Computed values

calcium tetraboride (space group Pnma, no. 62) by r2SCANh -> net spin moment 0.00 μ_B/atom
SrHfF6 (space group Cmme), no spin by r2SCAN -> density 5.81 g/cc, cohesive energy (E<sub>coh</sub>) 5.87 eV/atom
Sr2CaSn6N6 (space group R-3) by r2SCAN -> bulk modulus 36 GPa
CaFeF<sub>5</sub> (calcium iron fluoride) (space group C2/c, no. 15) by r2SCAN+U -> bulk modulus 79 GPa
Cd2SeS (space group P3m1) by r2SCAN -> volume 27.1 A^3/atom
ordered Hg<sub>0.5</sub>Zn<sub>0.5</sub>Te (space group P-4m2, no. 115) by r2SCAN -> lattice thermal conductivity along the most conductive direction at 300 K (BTE, r2SCAN) 1.84 W/mK
4H-gallium(III) nitride (space group P6<sub>3</sub>mc, no. 186) by Boltzmann equation in r2SCAN -> ratio of coherence conductivity κ<sub>c</sub> to total lattice thermal conductivity κ<sub>L</sub> at 300 K (BTE with the r2SCAN functional) 0.08 %, ratio of maximum to minimum directional lattice thermal conductivity at 300 K from the Boltzmann transport equation with the r2SCAN functional 1.13, smallest principal value of the lattice thermal conductivity tensor at 300 K from the Boltzmann transport equation with r²SCAN 162.59 W/mK, mean ratio of phonon line width to phonon frequency at 300 K (DFT-BTE, r2SCAN) 0.16 %, average lattice thermal conductivity at 300 K from the Boltzmann transport equation with r2SCAN 177.04 W/mK, direction-averaged κ<sub>L</sub> (r2SCAN, 300 K, 20 nm grains) 18.4 W/mK [expt.: GaN (wurtzite, P63mc): thermal conductivity 2 W/(cm K), or 200 W/(m K)]
Si28B4C31 (space group P-43m) by DD-RSH-CAM -> theoretical E<sub>g</sub>^dir − E<sub>g</sub> (DD-RSH-CAM) 0.11 eV